Calculated properties

## CsSr2O6I (R-3)
SevenNet-l3i5+D3(BJ) (machine-learned potential) results
lowest zone-center optical phonon frequency (negative if imaginary): 54.81 1/cm